First-principles data

At the rev-vdW-DF2 level, the reaction Al(hfac)* → Al* + hfac* on Ru(0001) (hfac: hexafluoroacetylacetonate) (remark: this method missed its lab check) shows a reaction barrier measured from the adsorbed reactant of 1.39 eV.
At the r2SCAN+rVV10//rev-vdW-DF2 level, the reaction MoOBr* → MoO* + Br* on Mo(111) (remark: the same calculation in rev-vdW-DF2 missed its lab check) shows a reaction barrier measured from the adsorbed reactant of 0.38 eV.
At the RPBE//rev-vdW-DF2 level, (CH3)2NNH2(a) → CH3N(CH2)NH2(a) + H(a) on the Ir(111) surface with a preadsorbed fluorine density of 11.6 atoms/nm² (slab area 1.03 × 10⁻¹⁴ cm² per cell) shows a reaction barrier measured from the adsorbed reactant of 0.50 eV and a ΔΔE_TS (covered − clean, each vs. gas phase) of -1.82 eV.
At the RPBE//rev-vdW-DF2 level, the decomposition of adsorbed SiN(C(CH3)(NCH3))(CH3) to adsorbed Me-amd and an adsorbed silicon atom on Rh(111) (Me-amd: N,N'-dimethylacetamidinate) shows a reaction barrier measured from the adsorbed reactant of 0.72 eV.
At the r2SCAN+rVV10//rev-vdW-DF2 level, the reaction Mo(CH3C(CH2)(CH3)N)* → Mo* + CH3C(CH2)(CH3)N* on Mo/Si-terminated tetragonal MoSi2(110) (remark: the same calculation in rev-vdW-DF2 missed its lab check; the saddle has no imaginary mode on a rigid slab) shows a reaction barrier measured from the adsorbed reactant of 1.08 eV.